## the gas-phase dissociative electron attachment e⁻ + Ti(OiPr) → Ti + OiPr⁻
CCSD(T)//ωB97X-D3(BJ) results
remark: not checked against measurements; a ground state's spin is unsure
thermochemical onset at 0 K: 2.18 eV

## the gas-phase ion-pair formation e⁻ + SiHFI → SiFI⁺ + H⁻ + e⁻
PBE0-D3(BJ)//ωB97X-D3(BJ) results
remark: not checked against measurements
thermochemical onset at 0 K: 10.75 eV

## ion-pair process e⁻ + Pt(CO)2(PF3) → [Pt(CO)(PF3)]⁻ + [CO]⁺ + e⁻ (gas phase)
PBE0-D3(BJ)//ωB97X-D3(BJ) results
remark: not checked against measurements
thermochemical onset at 0 K: 14.20 eV

## gas-phase dissociative electron attachment e⁻ + Ni(CO)3(CNMe) → Ni(CO)2(CNMe)⁻ + CO, CNMe: methyl isocyanide
ωB97M-V//ωB97X-D3(BJ) results
remark: not checked against measurements
thermochemical onset at 0 K: 0.55 eV

## gas-phase ion-pair formation e⁻ + TiCp(NH2) → TiCp⁺ + NH2⁻ + e⁻
CCSD(T)//ωB97X-D3(BJ) results
remark: not checked against measurements
thermochemical onset at 0 K: 9.20 eV

## loss of O⁻ from IO2 on gas-phase electron attachment to leave neutral IO
ωB97M-V//ωB97X-D3(BJ) results
remark: not checked against measurements; unsure, as CCSD(T) disagrees
thermochemical onset at 0 K: 0.74 eV

## reaction RuI2(CO)(g) + e⁻ → RuI2⁺(g) + CO(g) + 2e⁻
CCSD(T)//ωB97X-D3(BJ) results
remark: not checked against measurements; a ground state's spin is unsure
thermochemical onset at 0 K: 10.25 eV

## gas-phase dissociative electron attachment e⁻ + Mg(NEtMe)(OH) → Mg(OH)⁻ + NEtMe
B2GP-PLYP-D3(BJ)//ωB97X-D3(BJ) results
remark: not checked against measurements
thermochemical onset at 0 K: 1.85 eV

## gas-phase H2O⁺ formation via e⁻ + SiCl2(OH2) → SiCl2 + H2O⁺ + 2e⁻
B2GP-PLYP-D3(BJ)//ωB97X-D3(BJ) results
remark: not checked against measurements
thermochemical onset at 0 K: 12.90 eV

## O⁻ + WCl4⁺ ion-pair channel of gas-phase WOCl4 under electron impact
CCSD(T)//ωB97X-D3(BJ) results
remark: not checked against measurements; some of this molecule's thresholds have a large triples correction
thermochemical onset at 0 K: 12.93 eV

## gas-phase dissociative ionization e⁻ + Ta(NEt)I3 → Ta(NEt)I2⁺ + I + 2 e⁻
PBE0-D3(BJ)//ωB97X-D3(BJ) results
remark: not checked against measurements
thermochemical onset at 0 K: 10.89 eV

## gas-phase dissociative ionization e⁻ + BMe(NMe2) → B(NMe2) + CH3⁺ + 2 e⁻
B2GP-PLYP-D3(BJ)//ωB97X-D3(BJ) results
remark: not checked against measurements
thermochemical onset at 0 K: 12.69 eV

## dissociation of gas-phase NI2 on electron capture into neutral I and a loose fragment complex of overall formula NI⁻
B2GP-PLYP-D3(BJ)//ωB97X-D3(BJ) results
remark: not checked against measurements
thermochemical onset at 0 K: -0.20 eV

## gas-phase dissociative ionization e⁻ + SiMe(NH2) → Si(NH2) + CH3⁺ + 2 e⁻
B2GP-PLYP-D3(BJ)//ωB97X-D3(BJ) results
remark: not checked against measurements
thermochemical onset at 0 K: 12.80 eV

## the gas-phase dissociative electron attachment e⁻ + SnClBr3 → SnClBr2 + Br⁻
PBE0-D3(BJ)//ωB97X-D3(BJ) results
remark: not checked against measurements
thermochemical onset at 0 K: -0.33 eV

## reaction (SiF3)2O(g) + e⁻ → SiF3O⁺(g) + SiF3(g) + 2e⁻, parent molecule: hexafluorodisiloxane
B2GP-PLYP-D3(BJ)//ωB97X-D3(BJ) results
remark: not checked against measurements
thermochemical onset at 0 K: 19.05 eV

## gas-phase DEA channel Se(NH2)2 + e⁻ → Se(NH2)⁻ + NH2
B2GP-PLYP-D3(BJ)//ωB97X-D3(BJ) results
remark: not checked against measurements
thermochemical onset at 0 K: 0.94 eV

## ionizing collision of an electron with a free GaFBr2 molecule producing GaFBr + Br⁺ + 2e
B2GP-PLYP-D3(BJ)//ωB97X-D3(BJ) results
remark: not checked against measurements
thermochemical onset at 0 K: 15.19 eV

## F⁻ + OsOF3⁺ ion-pair channel of gas-phase OsOF4 under electron impact
r²SCAN-D4//ωB97X-D3(BJ) results
remark: not checked against measurements
thermochemical onset at 0 K: 10.87 eV

## the gas-phase ion-pair formation e⁻ + SeF6 → SeF5⁺ + F⁻ + e⁻
PBE0-D3(BJ)//ωB97X-D3(BJ) results
remark: not checked against measurements
thermochemical onset at 0 K: 11.15 eV

## gas-phase dissociative ionization e⁻ + HNiPr2 → NHiPr + iPr⁺ + 2 e⁻, parent molecule: diisopropylamine
ωB97M-V//ωB97X-D3(BJ) results
thermochemical onset at 0 K: 10.65 eV

## gas-phase dissociative ionization e⁻ + Ga(dmae) → Ga + dmae⁺ (rearranged) + 2 e⁻, dmae: 2-dimethylaminoethoxo
B2GP-PLYP-D3(BJ)//ωB97X-D3(BJ) results
remark: not checked against measurements
thermochemical onset at 0 K: 9.34 eV

## gas-phase dissociative electron attachment e⁻ + tBuNHNH2 → (CH3)3CNNH2 + H⁻, parent molecule: tert-butylhydrazine
CCSD(T)//ωB97X-D3(BJ) results
remark: not checked against measurements
thermochemical onset at 0 K: 2.68 eV

## the gas-phase dissociative ionization e⁻ + GeMe3(NSi2H6) → GeMe2(NSi2H6)⁺ + CH3 + 2 e⁻
r²SCAN-D4//ωB97X-D3(BJ) results
remark: not checked against measurements
thermochemical onset at 0 K: 9.32 eV

## the gas-phase dissociative ionization e⁻ + AlMe2(OiPr) → AlMe2⁺ + OiPr + 2 e⁻
r²SCAN-D4//ωB97X-D3(BJ) results
remark: not checked against measurements
thermochemical onset at 0 K: 11.06 eV

## dissociative electron capture by gaseous NbFCl3 to give NbFCl2⁻ and atomic chlorine
PBE0-D3(BJ)//ωB97X-D3(BJ) results
remark: not checked against measurements
thermochemical onset at 0 K: 2.34 eV

## gas-phase dissociative electron attachment e⁻ + CH3CHFCH3 → iPr⁻ + F, parent molecule: 2-fluoropropane
PBE0-D3(BJ)//ωB97X-D3(BJ) results
remark: not checked against measurements
thermochemical onset at 0 K: 5.14 eV

## reaction GaCl(AsH3)(g) + e⁻ → GaCl⁺(g) + AsH3(g) + 2e⁻
r²SCAN-D4//ωB97X-D3(BJ) results
remark: not checked against measurements
thermochemical onset at 0 K: 9.95 eV

## gas-phase dissociative electron attachment e⁻ + iPr → CMe2 + H⁻, parent molecule: isopropyl radical
r²SCAN-D4//ωB97X-D3(BJ) results
remark: not checked against measurements; a ground state's spin is unsure
thermochemical onset at 0 K: 3.93 eV

## ion-pair process e⁻ + PtCl(CO) → [PtCl]⁻ + [CO]⁺ + e⁻ (gas phase)
ωB97M-V//ωB97X-D3(BJ) results
remark: not checked against measurements; unsure, as CCSD(T) disagrees
thermochemical onset at 0 K: 14.62 eV

## the gas-phase dissociative ionization e⁻ + RuCl3Br → RuCl2Br + Cl⁺ + 2 e⁻
B2GP-PLYP-D3(BJ)//ωB97X-D3(BJ) results
remark: not checked against measurements; a ground state's spin is unsure
thermochemical onset at 0 K: 15.53 eV

## the gas-phase dissociative electron attachment e⁻ + SiMe2(OH)2 → SiMe2(OH)⁻ + OH
B2GP-PLYP-D3(BJ)//ωB97X-D3(BJ) results
remark: not checked against measurements
thermochemical onset at 0 K: 4.85 eV